DFT results

According to r²SCAN, Ti5Pd6Al (Cmmm) has a μ_0M_s of 0.048 T and a P(E_F) of 15 %.
According to r²SCAN, ScRu6Ga5 (Cmmm) has a μ_0M_s of 0.11 T and a P(E_F) of -26 %.
According to r²SCAN, AmCu₃Te₃ (R3̄, no. 148) has a μ_0M_s of 0.42 T and a P(E_F) of 62 %.
According to r²SCAN, HfNi2Ir (P4/mmm) has a μ_0M_s of 0.11 T and a P(E_F) of -58 %.
According to r²SCAN+rVV10, PdY₆Sb₂ (P6̄2m, no. 189) has a μ_0M_s of 0.21 T and a P(E_F) of 22 %.
According to r²SCAN+rVV10, TaFr₂I₆ (I4/mmm, no. 139) has a μ_0M_s of 0.030 T.
At the r²SCAN level, Pd8Cu (I4/mmm) shows a μ_0M_s of 0.038 T and a P(E_F) of -1 %.
At the r²SCAN+U+rVV10 level, CoSiF₆·6H₂O (P1̄, no. 2) shows a μ_0M_s of 0.16 T.
At the r²SCAN+rVV10 level, Sc₃BrCl₇ (Cm, no. 8) shows a μ_0M_s of 0.042 T and a P(E_F) of 100 %.
At the r²SCAN level, Co₂Mn (P3̄m1, no. 164) shows a μ_0M_s of 2.37 T and a P(E_F) of -50 %.
According to r²SCAN+U, NpPbTlBr₆ (P3̄1c, no. 163) has a μ_0M_s of 0.13 T.
According to r²SCAN, ZrSc₅ (Cm, no. 8) has a μ_0M_s of 0.20 T and a P(E_F) of 11 %.
According to r²SCAN, CdVCe₂As₂O₂ (P4̄m2, no. 115) has a μ_0M_s of 0.38 T and a P(E_F) of 100 %.
At the r²SCAN+rVV10 level, PuMgCsTe₃ (Cmcm, no. 63) shows a μ_0M_s of 0.25 T.
According to r²SCAN+rVV10, C₁₈H₈N₅S₂ (P2₁/m, no. 11) has a μ_0M_s of 0.011 T and a P(E_F) of 45 %.
At the r²SCAN+U level, MnCoTl₂Cl₆ (P1̄, no. 2) shows a μ_0M_s of 0.096 T.
According to r²SCAN+rVV10, PuTh₂Cs₃Se₆ (C2/m, no. 12) has a μ_0M_s of 0.19 T and a P(E_F) of 32 %.
At the r²SCAN level, AlFe₈Zr₃ (P3m1, no. 156) shows a μ_0M_s of 1.01 T and a P(E_F) of -10 %.
According to r²SCAN, MnCu₃S₄ (I4̄2m, no. 121) has a μ_0M_s of 0.16 T and a P(E_F) of 96 %.
According to r²SCAN+U, SnV₅P₆O₂₄ (P1, no. 1) has a μ_0M_s of 0.080 T and a P(E_F) of 100 %.
At the r²SCAN level, NiPt8Au2 (C2/m) shows a μ_0M_s of 0.17 T and a P(E_F) of -9 %.
At the r²SCAN+U level, Pu₃BiRb₄O₁₂ (P1̄, no. 2) shows a μ_0M_s of 0.10 T.
According to r²SCAN+U+rVV10, TiNaRb₂Cl₆ (Immm, no. 71) has a μ_0M_s of 0.044 T.
At the r²SCAN+U level, CeLuO3 (Pnma) shows a μ_0M_s of 0.16 T.